First-principles data

| Crystal | System | Method | Remark | Result |
|---|---|---|---|---|
| ZnTe (F-43m) with Cl on 3.12% of the Te sites (5.6×10²⁰ cm⁻³) | periodic array of neutral dopants, at the undoped r2SCAN+rVV10 lattice, no spin-orbit coupling | HSE06 on r2SCAN geometries | not checked against measurements; its carriers are neither clearly free nor bound | conduction band velocity normalized to the undoped band's at the level one electron per dopant would reach (corrected for the dopant array's band folding) 1.02; retained spectral weight (unfolded conduction band, at the level for 1 electron/dopant) 90 %; projection of the conduction band onto Cl atoms at the Fermi energy for one electron per dopant atom 3.0 %; conduction-band character from the original atom on the dopant site before substitution, at the one-electron-per-dopant Fermi level 1.4 % |
| Se-doped BP (F-43m, 6.7×10²⁰ cm⁻³, 1.56% of P sites substituted) | periodic array of neutral dopants, at the undoped r2SCAN lattice, no spin-orbit coupling | HSE06 on r2SCAN geometries | not checked against measurements | band velocity renormalization v/v_undoped at the Fermi surface (corrected for Brillouin-zone folding) 0.98; spectral weight of the band crossing E_F after unfolding 93 %; fraction of the band's weight on selenium at the Fermi surface 3.0 %; replaced-atom character of the undoped band at the Fermi surface 1.0 % |
| Si-doped GaP (F-43m, 7.7×10²⁰ cm⁻³, 3.12% of P sites substituted) | periodic array of neutral dopants, at the undoped r2SCAN lattice, no spin-orbit coupling | TASK on r2SCAN geometries | not checked against measurements | band velocity renormalization v/v_undoped at the Fermi surface (corrected for Brillouin-zone folding) 0.99; spectral weight of the band crossing E_F after unfolding 80 %; fraction of the band's weight on silicon at the Fermi surface 7.2 %; replaced-atom character of the undoped band at the Fermi surface 2.3 % |
| 3C-SiC (F-43m) with Ti on 6.25% of the Si sites (3.0×10²¹ cm⁻³) | periodic array of neutral dopants, at the undoped r2SCAN lattice, no spin-orbit coupling | TASK on r2SCAN geometries | not checked against measurements | conduction band velocity normalized to the undoped band's at the level one electron per dopant would reach (corrected for the dopant array's band folding) 0.75; retained spectral weight (unfolded conduction band, at the level for 1 electron/dopant) 62 %; projection of the conduction band onto Ti atoms at the Fermi energy for one electron per dopant atom 42 %; conduction-band character from the original atom on the dopant site before substitution, at the one-electron-per-dopant Fermi level 4.7 % |
| C-substituted InN (P63mc, In-site dopant fraction 6.25%, dopant concentration 2.0×10²¹ cm⁻³) | periodic array of neutral dopants, at the undoped r2SCAN lattice, site symmetry m, no spin-orbit coupling | LAK on r2SCAN geometries | not checked against measurements; the host is distorted throughout the cell; the mass is rough, as the band is strongly mixed | band velocity renormalization v/v_undoped at the Fermi surface (corrected for Brillouin-zone folding) 0.85 |
| InAlP2 in the P-4m2 structure with 6.25% substitution of Al by Si (6.8×10²⁰ cm⁻³) | ordered alloy, periodic array of neutral dopants, at the undoped r2SCAN lattice, no spin-orbit coupling | HSE06 on r2SCAN geometries | not checked against measurements | band velocity renormalization v/v_undoped at the Fermi surface (corrected for Brillouin-zone folding) 0.95; spectral weight of the band crossing E_F after unfolding 86 %; fraction of the band's weight on silicon at the Fermi surface 5.9 %; replaced-atom character of the undoped band at the Fermi surface 1.3 % |
| anatase TiO2 (I41/amd) with Sn at 1.56% of the Ti positions and a dopant density of 4.6 × 10²⁰ /cm³ | periodic array of neutral dopants, at the undoped r2SCAN lattice, no spin-orbit coupling | LAK on r2SCAN geometries | not checked against measurements | conduction band velocity normalized to the undoped band's at the level one electron per dopant would reach (corrected for the dopant array's band folding) 0.99; retained spectral weight (unfolded conduction band, at the level for 1 electron/dopant) 97 %; projection of the conduction band onto Sn atoms at the Fermi energy for one electron per dopant atom 0.0 %; conduction-band character from the original atom on the dopant site before substitution, at the one-electron-per-dopant Fermi level 1.5 % |
| Sn-doped GaSb (F-43m, 5.5×10²⁰ cm⁻³, 3.12% of Ga sites substituted) | periodic array of neutral dopants, at the undoped r2SCAN+rVV10 lattice, no spin-orbit coupling | r²SCAN | not checked against measurements | band velocity renormalization v/v_undoped at the Fermi surface (corrected for Brillouin-zone folding) 0.99; spectral weight of the band crossing E_F after unfolding 91 %; fraction of the band's weight on tin at the Fermi surface 4.9 %; replaced-atom character of the undoped band at the Fermi surface 1.5 % |
| AlAs (F-43m) with O on 1.56% of the As sites (3.4×10²⁰ cm⁻³) | periodic array of neutral dopants, at the undoped r2SCAN lattice, site symmetry 3m, no spin-orbit coupling | LAK on r2SCAN geometries | not checked against measurements | conduction band velocity normalized to the undoped band's at the level one electron per dopant would reach (corrected for the dopant array's band folding) 0.98; retained spectral weight (unfolded conduction band, at the level for 1 electron/dopant) 86 %; projection of the conduction band onto O atoms at the Fermi energy for one electron per dopant atom 1.1 %; conduction-band character from the original atom on the dopant site before substitution, at the one-electron-per-dopant Fermi level 0.7 % |
| Te-doped AlSb (F-43m, 5.4×10²⁰ cm⁻³, 3.12% of Sb sites substituted) | periodic array of neutral dopants, at the undoped r2SCAN+rVV10 lattice, no spin-orbit coupling | HSE06 on r2SCAN geometries | not checked against measurements | band velocity renormalization v/v_undoped at the Fermi surface (corrected for Brillouin-zone folding) 0.99; spectral weight of the band crossing E_F after unfolding 92 %; fraction of the band's weight on tellurium at the Fermi surface 3.9 %; replaced-atom character of the undoped band at the Fermi surface 1.7 % |
| GaAs (F-43m) with Ca on 6.25% of the Ga sites (1.4×10²¹ cm⁻³) | periodic array of neutral dopants, at the undoped r2SCAN lattice, no spin-orbit coupling | r²SCAN | not checked against measurements; the mass is rough, as the band is strongly mixed | band velocity renormalization v/v_undoped at the Fermi surface (corrected for Brillouin-zone folding) 0.62 |
| Cd-doped InAlP2 (P-4m2, 1.4×10²¹ cm⁻³, 12.5% of In sites substituted) | ordered alloy, periodic array of neutral dopants, at the undoped r2SCAN lattice, no spin-orbit coupling | TASK on r2SCAN geometries | not checked against measurements | band velocity renormalization v/v_undoped at the Fermi surface (corrected for Brillouin-zone folding) 0.93; spectral weight of the band crossing E_F after unfolding 75 %; fraction of the band's weight on cadmium at the Fermi surface 7.4 %; replaced-atom character of the undoped band at the Fermi surface 2.1 % |
| Zn2SnO4 (P4122) with Mo at 6.25% of the Sn positions and a dopant density of 7.7×10^20 cm^-3 | periodic array of neutral dopants, at the undoped r2SCAN lattice, no spin-orbit coupling | TASK on r2SCAN geometries | not checked against measurements | conduction band velocity normalized to the undoped band's at the level one electron per dopant would reach (corrected for the dopant array's band folding) 0.98; retained spectral weight (unfolded conduction band, at the level for 1 electron/dopant) 96 %; projection of the conduction band onto Mo atoms at the Fermi energy for one electron per dopant atom 0.8 %; conduction-band character from the original atom on the dopant site before substitution, at the one-electron-per-dopant Fermi level 1.5 % |
| In2O3 (Ia-3) with Bi on 3.12% of the In sites (9.5×10²⁰ cm⁻³) | periodic array of neutral dopants, site beside 6 O, at the undoped r2SCAN lattice, site symmetry -3, no spin-orbit coupling | LAK on r2SCAN geometries | not checked against measurements; another form is close in energy, and other methods may prefer it | conduction band velocity normalized to the undoped band's at the level one electron per dopant would reach (corrected for the dopant array's band folding) 0.95; retained spectral weight (unfolded conduction band, at the level for 1 electron/dopant) 83 %; projection of the conduction band onto Bi atoms at the Fermi energy for one electron per dopant atom 2.1 %; conduction-band character from the original atom on the dopant site before substitution, at the one-electron-per-dopant Fermi level 1.8 % |
| anatase TiO2 (I41/amd) with Ge at 3.12% of the Ti positions and a dopant density of 9.1 × 10²⁰ /cm³ | periodic array of neutral dopants, at the undoped r2SCAN lattice, no spin-orbit coupling | TASK on r2SCAN geometries | not checked against measurements | conduction band velocity normalized to the undoped band's at the level one electron per dopant would reach (corrected for the dopant array's band folding) 0.97; retained spectral weight (unfolded conduction band, at the level for 1 electron/dopant) 92 %; projection of the conduction band onto Ge atoms at the Fermi energy for one electron per dopant atom 0.0 %; conduction-band character from the original atom on the dopant site before substitution, at the one-electron-per-dopant Fermi level 3.0 % |
| Sb-substituted GaN (P63mc, N-site dopant fraction 2.78%, dopant concentration 1.2×10²¹ cm⁻³) | periodic array of neutral dopants, at the undoped r2SCAN lattice, no spin-orbit coupling | HSE06 on r2SCAN geometries | not checked against measurements | conduction band velocity normalized to the undoped band's at the level one electron per dopant would reach (corrected for the dopant array's band folding) 0.98; retained spectral weight (unfolded conduction band, at the level for 1 electron/dopant) 88 %; projection of the conduction band onto Sb atoms at the Fermi energy for one electron per dopant atom 0.9 %; conduction-band character from the original atom on the dopant site before substitution, at the one-electron-per-dopant Fermi level 1.8 % |
| ZnSe:Na (F-43m, [Na] = 1.4×10²¹ cm⁻³, 6.25% of the Zn sublattice) | periodic array of neutral dopants, at the undoped r2SCAN lattice, no spin-orbit coupling | r²SCAN | not checked against measurements | band velocity renormalization v/v_undoped at the Fermi surface (corrected for Brillouin-zone folding) 0.83; spectral weight of the band crossing E_F after unfolding 77 %; fraction of the band's weight on sodium at the Fermi surface 0.3 %; replaced-atom character of the undoped band at the Fermi surface 1.4 % |
| 4H-SiC (P63mc) doped with lead to 3.0×10²¹ cm⁻³ (6.25% of the silicon sites) | periodic array of neutral dopants, site beside 4 C (hexagonal), at the undoped r2SCAN lattice, site symmetry 3m, no spin-orbit coupling | TASK on r2SCAN geometries | not checked against measurements; another form is close in energy, and other methods may prefer it | conduction band velocity normalized to the undoped band's at the level one electron per dopant would reach (corrected for the dopant array's band folding) 0.93; retained spectral weight (unfolded conduction band, at the level for 1 electron/dopant) 82 %; projection of the conduction band onto Pb atoms at the Fermi energy for one electron per dopant atom 3.6 %; conduction-band character from the original atom on the dopant site before substitution, at the one-electron-per-dopant Fermi level 4.6 % |
| Sb-doped GaAs (F-43m, 3.4×10²⁰ cm⁻³, 1.56% of As sites substituted) | periodic array of neutral dopants, at the undoped r2SCAN lattice, no spin-orbit coupling | TASK on r2SCAN geometries | not checked against measurements | conduction band velocity normalized to the undoped band's at the level one electron per dopant would reach (corrected for the dopant array's band folding) 1; retained spectral weight (unfolded conduction band, at the level for 1 electron/dopant) 99 %; projection of the conduction band onto Sb atoms at the Fermi energy for one electron per dopant atom 0.4 %; conduction-band character from the original atom on the dopant site before substitution, at the one-electron-per-dopant Fermi level 0.6 % |
| 2H-phase MoS2 (P63/mmc) with 1% Sb-for-S substitution (dopant concentration 3.7×10²⁰ cm⁻³) | bulk layered crystal, periodic array of neutral dopants, at the undoped r2SCAN+rVV10 lattice, no spin-orbit coupling | LAK on r2SCAN+rVV10 geometries | not checked against measurements | band velocity renormalization v/v_undoped at the Fermi surface (corrected for Brillouin-zone folding) 0.92; spectral weight of the band crossing E_F after unfolding 88 %; fraction of the band's weight on antimony at the Fermi surface 3.8 %; replaced-atom character of the undoped band at the Fermi surface 0.3 % |
| Si-doped AlAs (F-43m, 6.8×10²⁰ cm⁻³, 3.12% of As sites substituted) | periodic array of neutral dopants, at the undoped r2SCAN lattice, no spin-orbit coupling | LAK on r2SCAN geometries | not checked against measurements; the mass is rough, as the band is strongly mixed | band velocity renormalization v/v_undoped at the Fermi surface (corrected for Brillouin-zone folding) 0.99 |
| diamond (Fd-3m structure) in which tin substitutes for 0.781% of the carbon atoms (1.4×10²¹ impurities per cubic centimeter) | periodic array of neutral dopants, at the undoped r2SCAN lattice, no spin-orbit coupling | HSE06 on r2SCAN geometries | not checked against measurements | conduction band velocity normalized to the undoped band's at the level one electron per dopant would reach (corrected for the dopant array's band folding) 0.98; retained spectral weight (unfolded conduction band, at the level for 1 electron/dopant) 81 %; projection of the conduction band onto Sn atoms at the Fermi energy for one electron per dopant atom 1.6 %; conduction-band character from the original atom on the dopant site before substitution, at the one-electron-per-dopant Fermi level 0.8 % |
| MgZnO2:In (space group Pmc2₁) with In substituting 12.5% of Mg, [In_Mg] = 2.6×10²¹ cm⁻³ | ordered alloy, periodic array of neutral dopants, at the undoped r2SCAN lattice, no spin-orbit coupling | HSE06 on r2SCAN geometries | not checked against measurements; the mass is rough, as the band is strongly mixed | band velocity renormalization v/v_undoped at the Fermi surface (corrected for Brillouin-zone folding) 0.95 |
| 2H-phase MoSe2 (P63/mmc) with 4.17% W-for-Mo substitution (dopant concentration 6.7×10²⁰ cm⁻³) | bulk layered crystal, periodic array of neutral dopants, at the undoped r2SCAN+rVV10 lattice, no spin-orbit coupling | TASK on r2SCAN+rVV10 geometries | not checked against measurements | conduction band velocity normalized to the undoped band's at the level one electron per dopant would reach (corrected for the dopant array's band folding) 1.02; retained spectral weight (unfolded conduction band, at the level for 1 electron/dopant) 97 %; projection of the conduction band onto W atoms at the Fermi energy for one electron per dopant atom 1.7 %; conduction-band character from the original atom on the dopant site before substitution, at the one-electron-per-dopant Fermi level 3.1 % |
| Y-doped InSb (F-43m, 4.5×10²⁰ cm⁻³, 3.12% of In sites substituted) | periodic array of neutral dopants, at the undoped r2SCAN+rVV10 lattice, no spin-orbit coupling | TASK on r2SCAN geometries | not checked against measurements | conduction band velocity normalized to the undoped band's at the level one electron per dopant would reach (corrected for the dopant array's band folding) 0.98; retained spectral weight (unfolded conduction band, at the level for 1 electron/dopant) 93 %; projection of the conduction band onto Y atoms at the Fermi energy for one electron per dopant atom 1.1 %; conduction-band character from the original atom on the dopant site before substitution, at the one-electron-per-dopant Fermi level 1.5 % |
| BAs (F-43m) with C on 3.12% of the As sites (1.1×10²¹ cm⁻³) | periodic array of neutral dopants, at the undoped r2SCAN lattice, no spin-orbit coupling | HSE06 on r2SCAN geometries | not checked against measurements | band velocity renormalization v/v_undoped at the Fermi surface (corrected for Brillouin-zone folding) 0.99; spectral weight of the band crossing E_F after unfolding 97 %; fraction of the band's weight on carbon at the Fermi surface 1.6 %; replaced-atom character of the undoped band at the Fermi surface 1.7 % |
| Hf-substituted ZnO (P63mc, Zn-site dopant fraction 6.25%, dopant concentration 2.6×10²¹ cm⁻³) | periodic array of neutral dopants, at the undoped r2SCAN lattice, site symmetry 3m, no spin-orbit coupling | HSE06 on r2SCAN geometries | not checked against measurements; another form is close in energy, and other methods may prefer it | band velocity renormalization v/v_undoped at the Fermi surface (corrected for Brillouin-zone folding) 0.97; spectral weight of the band crossing E_F after unfolding 76 %; fraction of the band's weight on hafnium at the Fermi surface 3.9 %; replaced-atom character of the undoped band at the Fermi surface 2.6 % |
| 3C-SiC (F-43m) with Mg on 6.25% of the C sites (3.0×10²¹ cm⁻³) | periodic array of neutral dopants, at the undoped r2SCAN lattice, site symmetry 3m, no spin-orbit coupling | TASK on r2SCAN geometries | not checked against measurements; another form is close in energy, and other methods may prefer it | doped-to-pristine valence band velocity ratio with band folding removed, at the level reached by one hole per dopant 0.99; spectral weight remaining in the unfolded VB where the Fermi level would lie for one hole per dopant 56 %; Mg share of the valence band at the Fermi level for one hole per dopant 0.4 %; undoped valence-band weight on the to-be-substituted atom at E_F for a hole density equal to the dopant density 4.5 % |
| BP:Mg (F-43m, [Mg] = 2.7×10²¹ cm⁻³, 6.25% of the B sublattice) | periodic array of neutral dopants, at the undoped r2SCAN lattice, no spin-orbit coupling | TASK on r2SCAN geometries | not checked against measurements; the band is ill-defined at some k-points; the mass is rough, as the band is strongly mixed | band velocity renormalization v/v_undoped at the Fermi surface (corrected for Brillouin-zone folding) 0.86 |
| Zn2SnO4 (P4122) with Al on 12.5% of the Zn sites (3.1×10²¹ cm⁻³) | periodic array of neutral dopants, site beside 6 O, at the undoped r2SCAN lattice, no spin-orbit coupling | LAK on r2SCAN geometries | not checked against measurements | band velocity renormalization v/v_undoped at the Fermi surface (corrected for Brillouin-zone folding) 0.95; spectral weight of the band crossing E_F after unfolding 97 %; fraction of the band's weight on aluminum at the Fermi surface 1.0 %; replaced-atom character of the undoped band at the Fermi surface 2.0 % |
| Cl-substituted GaN (P63mc, N-site dopant fraction 2.78%, dopant concentration 1.2×10²¹ cm⁻³) | periodic array of neutral dopants, at the undoped r2SCAN lattice, no spin-orbit coupling | TASK on r2SCAN geometries | not checked against measurements | band velocity renormalization v/v_undoped at the Fermi surface (corrected for Brillouin-zone folding) 0.92; spectral weight of the band crossing E_F after unfolding 77 %; fraction of the band's weight on chlorine at the Fermi surface 0.7 %; replaced-atom character of the undoped band at the Fermi surface 1.7 % |
| germanium-doped Ga2O3 in the α (R-3c) phase (Ge on 3.12% of Ga sites, 1.3×10²¹ Ge atoms per cm³) | periodic array of neutral dopants, at the undoped r2SCAN lattice, no spin-orbit coupling | r²SCAN | not checked against measurements | band velocity renormalization v/v_undoped at the Fermi surface (corrected for Brillouin-zone folding) 1; spectral weight of the band crossing E_F after unfolding 95 %; fraction of the band's weight on germanium at the Fermi surface 5.4 %; replaced-atom character of the undoped band at the Fermi surface 1.6 % |